Calculated properties

With r2SCAN+D4, we obtain for ThSiO4 in I4_1/amd a calculated band gap of 5.64 eV. Calculations on the (010) BaNCSCl surface in P2_1/m (6.9 Å thin film) with PBEsol yield a calculated band gap of 3.78 eV.